Computed values

At the r2SCAN with HSE06 band edges level, K on Ge's site in diamond-cubic Ge (Fd-3m) (remark: an unsure finite-size correction; a charge may not be stable; not converged with the cell's size; this method missed its lab check on levels) shows a zero-phonon line energy E_ZPL for capture of a hole by the defect with charge -2 of 0.54 eV.

At the r²SCAN level, a vacant carbon site paired with a phosphorus-for-silicon substitution (Va_C–P_Si) in 4H-SiC (most favourable atomic arrangement for each defect charge) (remark: not checked against measurements) shows an Ω_rel at q = 0 of -2.0 Å³, a biaxial strain coefficient of the formation energy, (001) plane, tensile strain positive, charge state q = 0 of 232 meV/%, a dE_f/dε for uniaxial stress ∥ [100] (ε > 0 in tension, q = 0, min. over orientations) of 44 meV/% and a strain derivative of the defect formation energy for uniaxial stress along [100] (tensile strain positive), charge state 0, maximum over defect orientations of 191 meV/%.

At the DD-PBE0 on HSE06 geometries level, Cu on Al's site in α-Al2O3 (R-3c) (charge 0, spin 1, about C3 symmetry) shows a total aluminum spin population of 0.00 electrons, a total copper spin population of 1.13 electrons and a total oxygen spin population of 0.87 electrons.

According to PBE0-D3(BJ)//ωB97X-D3(BJ), the gas-phase dissociative ionization e⁻ + InCl2(NEt2) → InCl(NEt2)⁺ + Cl + 2 e⁻ (remark: not checked against measurements) has a thermochemical reaction threshold ΔE(0 K) of 10.51 eV.